Simulation summary

| compound | space group | system | theory | remark | result |
|---|---|---|---|---|---|
| C11b MoSi2(110) / about 5 Å of melt-quenched TaN / C11b MoSi2(110) junction | - | the lowest in energy of 3 small samples, listed from the bottom up, close-packed rows parallel | r²SCAN | this method missed its lab check; a learned potential made the glass; it has moments that may be an artifact | rigid W_sep at the weakest rigid cut 3.74 J m⁻²; work of separation with relaxation, at the weakest rigid cut 2.24 J m⁻²; rigid work of separation (between the lower MoSi2 and the TaN) 4.35 J/m²; rigid work of separation (between the TaN and the upper MoSi2) 3.74 J/m² |
| a-InGaZnO4 with a surface OH coverage of 6.9 per nm² | - | reaction O-H* + HfCl4 → O-HfCl3* + HCl at a full inhibitor layer of (dimethylamino)trimethylsilane (bound by SiMe3(NMe2) + H* → SiC3H9* + C2H7N; 3.4 per nm²), less one molecule per cell,, 1.16 nm² cell | r2SCAN+rVV10 | not checked against measurements; one patch of a glass that a learned potential made; the slab has a lower form | reaction energy from the separated reactants to the separated products -0.14 eV |
| TiB2 | P6/mmm | Al migration by the vacancy mechanism, on Ti's site, paired with a vacancy of Ti | RPBE on r2SCAN geometries | the same calculation in r2SCAN missed its lab check; may not be converged with the cell's size | extrinsic diffusion activation energy (fixed vacancy concentration) 5.29 eV |
| Si–O bond scission in aqueous Si(OSiH3)F2-OSiH3, a molecular model of SiO2, by H2O with the aid of NH3 | - | 3 further explicit waters, etchant at 1 mol/L, associative path | PBE0-D3(BJ)/SMD//B3LYP-D4 | this method missed its lab check | ΔG‡(25 °C, largest rise from reactants or any earlier minimum) 54.5 kJ mol⁻¹; log10 k (Eyring, per bond, k in s⁻¹, 25 °C, 1 M etchant) 3.2 |